Calculated properties

crystal & case & method & remark & local spin population from Voronoi analysis [electrons] \\
\hline
diamond cubic Si & zinc-zinc pair (Zn_Si–Zn_Si), charge +1, spin 1/2, about C2h symmetry, nucleus: Si with 4 Si at 2.34 to 2.36 Å, 2.34 Å from the atom with the most spin, mean of 4 alike & r2SCAN on HSE06 geometries & probably depends on the cell's size; sensitive to the k-mesh & 0.010 \\